{"compound": "perovskite YGaO3", "method": "HLE17", "calculated maximum gap around the Fermi energy [eV]": 4.604, "calculated HOMO-LUMO gap [eV]": 4.604}
{"compound": "PdSn4", "space_group": "C2/m", "system": "Au substituting for Pd, 1 in 6", "method": "r²SCAN", "remark": "doubtful: it includes the strain energy of another functional's geometry", "substitutional energy [eV]": 0.82}
{"compound": "CaFAt", "space_group": "P4/nmm", "system": "free-standing 2D crystal, thickness of 2 layers", "method": "r2SCAN+D3(BJ)", "cleavage energy E_cl [J/m²]": 0.26}
{"compound": "NiAuSn2", "space_group": "Pmmn", "system": "(001) surface, 9.0 Å film", "method": "r²SCAN", "WF [eV]": 4.59}
{"compound": "YRu4P12", "space_group": "Im-3", "method": "LDA", "density of states within about 0.4 eV of the Fermi energy [states/eV per atom]": 0.185}
{"compound": "BaIrNiCu", "space_group": "R3m", "system": "Co substitutional on Ir, on 1 of 8 sublattice sites", "method": "GGA-PBEsol", "density of states within about 0.4 eV of the Fermi energy [states/eV per atom]": 0.851, "spin polarization near the Fermi level [%]": -10.21, "cell spin magnetic moment [μ_B]": 1.794, "largest atomic spin magnetic moment [μ_B]": 1.423}
{"compound": "SrCuGaN", "space_group": "P4/nmm", "system": "(100) surface, thickness t = 11.2 Å", "method": "r2SCAN+SOC", "WF [eV]": 2.70}
{"compound": "In2Se", "system": "thin (001)-oriented layer, ca. 9 Å thick", "method": "HSE12s", "density of states within about 0.2 eV of the Fermi energy [states/eV per atom]": 0.366}